Simulation summary

Task: estimate the r²SCAN result for the Ca-B pair (Ca_{Ga}–B_{Ga}) in wurtzite GaN in P63mc (charge -1, Cs symmetry, local vibrational mode: the 6th highest of 8 found about its light atoms, in a phonon gap) (remark: its lab check passed, but had no case like this; the structure may be metastable in r2SCAN).
Answer: isotopic shift Δν in the harmonic approximation (¹⁰B relative to ¹¹B at the B atom of the defect) 5.1 cm⁻¹